| Formula | Case | Theory | Remark | Result |
|---|---|---|---|---|
| chlorinated m-HfO2(-111) (2.3 terminal Cl/nm², 6.9 bridging Cl/nm²) | reaction Ru(tmm)(CO)3 → Ru(tmm)(CO)2* + CO (Ru(tmm)(CO)3 = tricarbonyl(trimethylenemethane)ruthenium), at a gas pressure of 10 Pa, in a 1.31 nm² simulation cell | transition-state theory on r2SCAN+rVV10 | not checked against measurements; includes the strain of a crowded layer | Arrhenius activation energy of the gaseous product's desorption step, 250 °C 0.11 eV; log10 A (s⁻¹) for desorption of the gaseous product at 250 °C 13.9; log10 of the desorption rate constant of the gaseous product in s⁻¹ at 250 °C 12.8 |
| β-Si3N4(0001) with 6.0 OH and 6.0 NH per nm², carrying the product of O-H* + Mo(NtBu)2(NMe2)2 → O-Mo(NtBu)2(NMe2)* + HNMe2 | reaction Mo(NtBu)2(NMe2)* + H2 → MoH(NtBu)2* + HNMe2, at a gas pressure of 10 Pa, in a 1.50 nm² simulation cell | transition-state theory on r2SCAN+rVV10 | not checked against measurements; the precursor's own reaction is doubtful; the reference surface relaxed to a lower form; the slab has a lower form | log10 of the backward rate constant (s⁻¹) at 250 °C 0.9; Arrhenius activation energy of the gaseous product's desorption step, 250 °C 0.90 eV; log10 A (s⁻¹) for desorption of the gaseous product at 250 °C 17.6; log10 of the desorption rate constant of the gaseous product in s⁻¹ at 250 °C 8.9; log10 of the reactive sticking probability at 250 °C -16.1 |
| W (110), bare | reaction [C4H9S]* + Hf(OiPr)4 → OiPr* + [C4H9S]Hf(OiPr)3 (Hf(OiPr)4 = tetraisopropoxohafnium) at a full inhibitor layer of butanethiol (bound by BuSH → C4H9S* + ½ H2; 6.1 per nm²), less one molecule per cell,, A = 1.48 nm² per cell | rev-vdW-DF2//r2SCAN+rVV10 | not checked against measurements; from a constrained structure, not a true saddle; the reference layer relaxed to a lower form | saddle-point energy relative to the isolated reactants 6.42 eV; activation barrier from the adsorbed state 7.06 eV |
| TiN(111), with a full layer of O in the places of the next N, and H on one O in three | reaction O-H* + Hf(MeCp)2Me2 → O-Hf(MeCp)2Me* + CH4 (Hf(MeCp)2Me2 = dimethylbis(methylcyclopentadienyl)hafnium), 1.62 nm² cell | r2SCAN+rVV10 | - | atoms-in-molecules (AIM) charge of the reacting H atom at the transition state 0.44 e; atoms-in-molecules (AIM) charge of the reacting Hf atom at the transition state 2.16 e; atoms-in-molecules (AIM) charge of the reacting C atom at the transition state -0.54 e |
| Ru (0001), bare | bis(ethylcyclopentadienyl)ruthenium adsorbed on a full inhibitor layer of (dimethylamino)dimethyl(3,3,3-trifluoropropyl)silane (bound by SiMe2(C2H4CF3)(NMe2) → SiC7H15NF3* + ½ H2; 1.9 per nm²), less one molecule per cell,, A = 1.57 nm² per cell | transition-state theory on r2SCAN+rVV10 | not checked against measurements; with estimated vibrations | activation energy of non-dissociative desorption at 250 °C (Arrhenius) 2.00 eV; log10 of the prefactor of molecular desorption in s⁻¹ at 250 °C 18.5; log10 k_des (k_des in s⁻¹) for desorption of the intact molecule at 150 °C -5.3; log10 k_des (k_des in s⁻¹) for desorption of the intact molecule at 250 °C -0.7; log10 k_des (k_des in s⁻¹) for desorption of the intact molecule at 350 °C 2.3 |
| a-SiO2 with a surface OH coverage of 4.1 per nm² | reaction O-H* + CoCp(CO)2 → O-Co(CO)2* + CpH (CoCp(CO)2 = dicarbonyl(cyclopentadienyl)cobalt) at a full inhibitor layer of bis(dimethylamino)dimethylsilane (bound by SiMe2(NMe2)2 + H* → SiC4H12N* + C2H7N; 2.1 per nm²), less one molecule per cell,, at a gas pressure of 10 Pa, in a 1.45 nm² simulation cell | transition-state theory on r2SCAN+rVV10 | not checked against measurements; one patch of a glass that a learned potential made; the reference layer relaxed to a lower form; the slab has a lower form; with estimated vibrations | log10 of the frequency factor for reaction of the adsorbed molecule in s⁻¹ at 250 °C 12.8; log10[k(250 °C)/s⁻¹] for the adsorbed precursor state reacting -7.0 |
| hydroxylated (0001) surface of wurtzite ZnO with 5.6 bridging OH groups per nm² | reaction C3H9OSi* + H* → C3H10OSi at a full inhibitor layer of (dimethylamino)trimethylsilane (bound by SiMe3(NMe2) + H* → SiC3H9* + C2H7N; 2.8 per nm²), A = 1.44 nm² per cell | r2SCAN+rVV10 | this method missed its lab check on layers' densities and losses; the polar slab has an unscreened field | reaction energy excluding product desorption 1.19 eV; energy of reaction to the separated products 2.76 eV; by-product desorption energy 1.57 eV |
| bare Cu(111) | reaction Ta(NtBu)(NMe2)3 → Ta(NtBu)(NMe2)2* + NMe2* (Ta(NtBu)(NMe2)3 = (tert-butylimido)tris(dimethylamido)tantalum) at a full inhibitor layer of butanethiol (bound by BuSH → C4H9S* + ½ H2; 6.1 per nm²), 1.48 nm² cell | r2SCAN+rVV10 | not checked against measurements; a higher saddle may lie on the way; a surface atom is drawn up, over an unknown barrier; from a constrained structure, not a true saddle; includes a rearrangement of the surface | saddle-point energy relative to the isolated reactants 2.10 eV; activation barrier from the adsorbed state 2.65 eV; ΔE‡ shift of the TS level by the inhibitor (inhibited − uninhibited, best site on each) 3.48 eV |
| disordered RuO2 layer on Ru(0001), with 3.8 OH per nm² (a model of ruthenium's native oxide) | reaction CoCp2 → C10H9Co* + H* (by C-H scission, and then H2O leaves to the gas, taking the surface's OH with it; CoCp2 = bis(cyclopentadienyl)cobalt), 1.57 nm² cell | optB88-vdW//r2SCAN+rVV10 | r2SCAN+rVV10 missed its lab check on barriers; crowded by its periodic images; its electronic state is in doubt; one patch of a glass that a learned potential made; the adsorbed molecule is an ion | activation barrier from the adsorbed state 1.47 eV |
| amorphous MoO3 with an OH density of 4.1 nm⁻², as a model of native Mo oxide | bis(ethylcyclopentadienyl)ruthenium adsorbed on a full inhibitor layer of acetic acid (bound by AcOH + OH* → C2H3O2* + H2O; 4.1 per nm²), less one molecule per cell,, A = 1.46 nm² per cell | rev-vdW-DF2//r2SCAN+rVV10 | not checked against measurements; a structure isn't fully relaxed; one patch of a glass that a learned potential made; the reference layer relaxed to a lower form | molecular E_ads, negative for exothermic adsorption -0.66 eV |
| bare c-TaN(100) (distorted) | reaction HfCpCl3 → C5H4Cl3Hf* + H* (by C-H scission, with the H going to the surface's N; HfCpCl3 = trichloro(cyclopentadienyl)hafnium), A = 1.54 nm² per cell | optB88-vdW//r2SCAN+rVV10 | r2SCAN+rVV10 missed its lab check on barriers; a structure isn't fully relaxed; its electronic state is in doubt; the ideal slab's distortion is peculiar to this cell | activation barrier from the adsorbed state 1.40 eV; saddle-point energy relative to the isolated reactants -1.91 eV |
| amorphous TiO2 with 4.1 OH per nm² | reaction Mo(C6H6)2 → Mo(C6H6)* + C6H6, 1.46 nm² cell, gas at 10 Pa | transition-state theory on optB88-vdW//r2SCAN+rVV10 | r2SCAN+rVV10 missed its lab check on sticking probabilities; a lower path may exist; a spin crossing wasn't calculated; a structure isn't fully relaxed; an electron probably moves on adsorption; its electronic state is in doubt; one patch of a glass that a learned potential made; the adsorbed molecule is an ion; the saddle covers only part of the step; the saddle may be that of another motion | base-10 logarithm of the per-site net rate in s⁻¹ at 150 °C, assuming no competing reactions -1.1; base-10 logarithm of the per-site net rate in s⁻¹ at 250 °C, assuming no competing reactions 1.6; base-10 logarithm of the per-site net rate in s⁻¹ at 350 °C, assuming no competing reactions 2.4; base-10 logarithm of the per-site net rate in s⁻¹ at 450 °C, assuming no competing reactions 2.2 |
| bare Mo(110) | reaction MoCl5 → MoCl5* (between the inhibitors) at a full inhibitor layer of hexanethiol (bound by HexSH → C6H13S* + ½ H2; 5.9 per nm²), less one molecule per cell,, 1.54 nm² cell | optB88-vdW//r2SCAN+rVV10 | not checked against measurements; its electronic state is in doubt; the inhibitors move aside, over an unknown barrier; the reference layer relaxed to a lower form | reaction energy to the adsorbed products, relative to the separated reactants -3.67 eV |
| a-Ta2O5 with 4.7 OH nm⁻², bearing O-Ru(C5H5)(CO)2* from O-H* + CpRu(CO)2Et → O-Ru(C5H5)(CO)2* + C2H6 | H2 adsorbed, A = 1.27 nm² per cell | transition-state theory on ωB97M-V//r2SCAN+rVV10 | not checked against measurements; one patch of a glass that a learned potential made; the slab has a lower form | log10 k_des (k_des in s⁻¹) for desorption of the intact molecule at 250 °C 13.0; log10 k_des (k_des in s⁻¹) for desorption of the intact molecule at 350 °C 13.0; log10 k_des (k_des in s⁻¹) for desorption of the intact molecule at 450 °C 13.0 |
| H-terminated Si0.5Ge0.5(100)-(2×1) (one H per dimer atom) | reaction Ge-H* + Si3H8 → Ge-SiH(SiH3)2* + H2, A = 1.22 nm² per cell | optB88-vdW//r2SCAN+rVV10 | not checked against measurements; one random arrangement of the alloy | reaction energy to the adsorbed products, relative to the separated reactants -0.85 eV; reaction energy from the separated reactants to the separated products -0.76 eV; by-product desorption energy 0.09 eV |
| a-Al2O3 with a surface OH coverage of 7.2 per nm² | reaction C10H23OSi* + H2 → C10H24OSi + H* at a full inhibitor layer of (dimethylamino)dimethyl(octyl)silane (bound by SiMe2(nOct)(NMe2) + H* → SiC10H23* + C2H7N; 2.7 per nm²), at a gas pressure of 10 Pa, in a 1.11 nm² simulation cell | transition-state theory on ωB97M-V//r2SCAN+rVV10 | r2SCAN+rVV10 missed its lab check on layers' densities and losses; crowded by its periodic images; one patch of a glass that a learned potential made; the slab has a lower form | log10 of the backward rate constant (s⁻¹) at 250 °C 11.2; log10 of the reactive sticking probability at 250 °C -21.5 |
| Si(100)-(2×1), with one H on each dimer atom, carrying the product of Mo(C6H6)2 → Mo(C6H6)* + C6H6 | reaction Mo(C6H6)* + H2 → Mo(H2)* + C6H6 (with further changes of bonds, with the co-reactant's H-H bond parted), 1.18 nm² cell | rev-vdW-DF2//r2SCAN+rVV10 | not checked against measurements; a lower path may exist; other bonds change too; the precursor's own reaction is doubtful; the products lie above the transition state; the reference surface isn't in its lowest form; the reference surface relaxed to a lower form; the saddle covers only an earlier part of the step | saddle-point energy relative to the isolated reactants 0.22 eV |
| bare C54-TiSi2(001) | reaction MoCl5 → MoCl4* + Cl* at a full inhibitor layer of ethanol (bound by EtOH → C2H5O* + H*; 5.1 per nm²), less one molecule per cell,, 1.57 nm² cell, gas at 10 Pa | transition-state theory on rev-vdW-DF2//r2SCAN+rVV10 | not checked against measurements; from a constrained structure, not a true saddle; the inhibitors move aside, over an unknown barrier; the slab has a lower form; the top may be a constrained point on the way into the layer; with estimated vibrations | base-10 logarithm of the per-site net rate in s⁻¹ at 250 °C, assuming no competing reactions 0.0; base-10 logarithm of the per-site net rate in s⁻¹ at 400 °C, assuming no competing reactions 2.6; base-10 logarithm of the per-site net rate in s⁻¹ at 550 °C, assuming no competing reactions 1.9 |
| clean NiAl(110) surface | reaction Ru(tmm)(CO)3 → Ru(CO)3* + tmm* (Ru(tmm)(CO)3 = tricarbonyl(trimethylenemethane)ruthenium), at a gas pressure of 10 Pa, in a 0.92 nm² simulation cell | transition-state theory on r2SCAN+rVV10 | this method missed its lab check on sticking probabilities; a higher saddle may lie on the way; the adsorbed molecule has a nearly broken bond; the saddle covers only part of the step; the saddle may be that of another motion | log10 of the frequency factor for reaction of the adsorbed molecule in s⁻¹ at 250 °C 15.0; log10[k(250 °C)/s⁻¹] for the adsorbed precursor state reacting 7.9 |